crystal & symmetry & functional & remark & formation energy from the elements [eV/atom] \\
\hline
ScInSe3 (scandium indium selenide) & P2_1/m, No. 11 & PET-MAD-S 1.6+D3(BJ) (machine-learned potential) & - & -1.31 \\
InGaB2As3Sb & Cm, No. 8 & LDA & - & 0.13 \\
CsSr2SbO & P4/mmm, No. 123 & r²SCAN & - & -1.49 \\
AgBSe2 & C2/m, No. 12 & optB88-vdW & doubtful: it includes the strain energy of another functional's geometry & -0.07 \\
Sr2Ag3AuAl6 intermetallic & P-6m2, No. 187 & r2SCAN+SOC & doubtful: it includes the strain energy of another functional's geometry & -0.38 \\
Hg8S3SeTe4 & P3m1, No. 156 & LDA & doubtful: it includes the strain energy of another functional's geometry & -0.15 \\
CaZn2Ge2 & C2/m & GGA-PBEsol & - & -0.36 \\
Ga4Al2N4SbP & Cm & HSE06 & - & -0.34 \\
Hf4SSe7 & P3m1, No. 156 & HSE06+D3(BJ) & doubtful: it includes the strain energy of another functional's geometry & -1.57 \\
InAlAsP & P-4m2, No. 115 & LDA & doubtful: it includes the strain energy of another functional's geometry & -0.35 \\
TiMnRhSn intermetallic & F-43m, No. 216 & GGA-PBEsol & - & -0.48 \\
Y2HfIn2 intermetallic & Immm, No. 71 & LAK & doubtful: it includes the strain energy of another functional's geometry & -0.27 \\
Ag3Ge & Pm-3m & r²SCAN & - & 0.14 \\
RbLi2InCl6 (rubidium lithium indium chloride) & R-3, No. 148 & LDA & doubtful: it includes the strain energy of another functional's geometry & -1.78 \\
Pt2S2SeTe & P3m1, No. 156 & r2SCAN+rVV10 & - & -0.41 \\
Ti3SO5 & P31m & rVV10 & - & -2.78 \\